crystal; case; method; remark; result
CCHCH(O)CHCC* → CCHCH(O)CCC* + H* on Ru(101̄1); -; r2SCAN+rVV10//rev-vdW-DF2; not checked against measurements; reaction energy (each species adsorbed separately) 0.33 eV
otherwise H-covered Si(110); reaction Cl* + H* → HCl(g) (recombinative desorption) at two bonded surface atoms (Si-Cl and Ge-H), 1.25 nm² cell; RPBE//r2SCAN+rVV10; not checked against measurements; "reaction energy (to the separated products) 1.93 eV; reaction energy (to the adsorbed products, before desorption) 2.06 eV; desorption energy of the gaseous product -0.13 eV"